| formula | system | theory | remark | isotropic hfcc a(³¹P) [MHz] | b(³¹P) (A∥ = a + 2b) [MHz] |
|---|---|---|---|---|---|
| 3C-gallium monophosphide | $\mathrm{Cu_{Ga}}$ center, charge -1, spin 1/2, about C1 symmetry, nucleus: P with 4 Ga at 2.36 to 2.39 Å, 5.93 Å from the atom with the most spin | DD-PBE0 on HSE06 geometries | the isotropic part lacks core polarization | 25.7 | 13.5 |